DFT results

Calculations on the gas-phase reaction Y(OiPr)3 + H2O → Y(OH)(OiPr)2 + iPrOH with PBE0-D3(BJ) (remark: not checked against measurements; the saddle lies below the separated products; the reactants first form a complex; the barrier from the reactants' complex may be much higher) yield a one-step barrier height in enthalpy at 298 K with respect to the free reactants of -84.8 kJ/mol and an entropic term ΔS‡ of the one-step barrier at 298 K and 1 bar, measured from separated reactants of -175 J/(mol K).
Calculations on SiFI₃* → SiI₃* + F* on C49 TiSi₂(021) (Si-terminated, a < c < b setting) with RPBE//rev-vdW-DF2 (remark: the path may rise further; only an estimate, as no saddle converged) yield an apparent activation energy relative to the gas-phase reactant of 0.56 eV.
With ωB97M-V//ωB97X-D3(BJ), we obtain for the gas-phase dipolar dissociation e⁻ + Rh(SiH₃) → Rh⁺ + SiH₃⁻ + e⁻ (remark: not checked against measurements; an atom's spin-orbit lowering may be too small) a minimum energy thermochemically required for the reaction at 0 K of 8.58 eV.
Calculations on an In atom (bonded to 6 O; 3.91 Å from the defect) at interstitial H (charge -1; as a hydroxyl; nearest metals Zn at 2.5 Å, In at 2.6 Å, In at 2.7 Å, In at 3.4 Å and In at 3.6 Å) in amorphous indium gallium zinc oxide with an atomic ratio of In:Ga:Zn = 10:1:1 with LAK on r2SCAN geometries (remark: such values missed their lab check, which had only other elements; a learned potential made the glass; it may ionize in a larger cell; metals trap two of the electrons, and in HSE06 such forms are almost never as stable as charge +1; includes a lasting rearrangement of the glass) yield a ¹¹⁵In quadrupolar coupling constant C_Q of -238 MHz.
Calculations on the reaction Si-O + NH3 → Si-NH2 + H-O of one molecule with one Si-O bond in borophosphosilicate glass with three B and two P to 14 Si (modelled as Si28B6P4O75) (at one 1.61 Å bond picked as typical, with the attacked Si bonded to 4 O, and the leaving O to 2 Si at an angle of 150° to the bond, with the molecule beside it, before it reacts) with r2SCAN+rVV10 (remark: the glass is a bond-switching model; other bonds change too) yield an atoms-in-molecules (AIM) charge on the Si undergoing attack of 3.27 e, a net Bader charge on the departing O of -1.63 e, a partial charge (Bader) on the molecule's N of -1.37 e and a transferred-H Bader charge of 0.48 e.
Calculations on an O atom (neighbours Ga at 1.89 Å (which has 4 O), Ga at 1.91 Å (4 O), In at 2.40 Å (5 O)) in amorphous indium-gallium oxide (1:1 In:Ga) (defect-free, quenched sample 1, rearranged to a lower form, 1 eV broadening, energy scale calibrated to ZnO's measured peak) with LAK with a full core hole on r2SCAN geometries (remark: such values missed their lab check; a learned potential made the glass) yield an oxygen K-edge XAS onset (0.25 Mb cross-section threshold) of 532.11 eV, an O K-edge XAS centroid (528–548 eV) of 538.46 eV, a photon energy of the 1st of 3 absorption maxima at the oxygen K edge of 533.7 eV, a position of the 2nd of 3 oxygen K-edge absorption peaks of 536.9 eV and a position of the 3rd of 3 oxygen K-edge X-ray absorption peaks of 539.3 eV.
Calculations on a perfect crystal of hcp Ru (pulled normal to (10-12) at 0 K with the lateral lattice held and no shear, in its smallest cell, which allows no slip, tension positive) with r²SCAN yield a tensile stress at 0% strain of 0.0 GPa, a tensile stress at 3% strain of 16.4 GPa, a tensile stress at 6% strain of 28.7 GPa, a tensile stress at 9% strain of 36.7 GPa, a tensile stress at 12% strain of 40.6 GPa and a tensile stress at 13.5% strain of 40.9 GPa.
Calculations on interstitial C in Ni3Al [Pm-3m] (most stable site, C next to 6 Ni, C taken from diamond) with RPBE on rescaled r2SCAN geometries (remark: not checked against measurements; run without spin, though r2SCAN would give the crystal moments) yield a solution energy E_sol excluding zero-point energy of -0.39 eV.